DFT results

compound  case  method  remark  Ec − ε(1+/1−) [eV]
O-site Cl dopant in low-density a-InGaZnO₄ (5.24 g/cc)  at an O site with original Ga–O bonds of 1.86 and 1.90 Å and Zn–O bonds of 2.03 and 2.27 Å  r2SCAN meta-GGA  a learned potential made the glass; not checked against measurements; one site in one model; one of its charges may have a lower form; the ion has left its site, so it's more like an interstitial near a neutral vacancy; it settled at another place or with other bonds; includes a lasting rearrangement of the glass; a lower form of another sort isn't counted  -0.59